Computed values

| crystal | symmetry | method | ΔH_f [eV/atom] |
|---|---|---|---|
| La2ZnSnBi3 | P-4m2 | r²SCAN+rVV10 | -0.7 |
| LaFeGe2 | Cmmm | r²SCAN | -0.5 |
| YRu2RhB | P4/mmm | r²SCAN | -0.5 |
| Mg3Si2 | P4/mbm | r²SCAN | -0.1 |
| Cu10LaCa | Pmmm | r²SCAN | -0.1 |
| Li2ZnC2O6 | R-3 | r²SCAN | -1.8 |
| IrRhCeGe2 | P4/nmm | r²SCAN | -0.9 |
| Sc4PBr5 | C2/m | r²SCAN+rVV10 | -1.7 |
| Rh3NbY2 | R-3m | r²SCAN | -0.8 |
| TiPt7 | I4/mmm | r²SCAN | -0.5 |
| La12MgCu5 | Immm | r²SCAN | -0.1 |
| Pd6CuIn3 | P21/m | r²SCAN | -0.5 |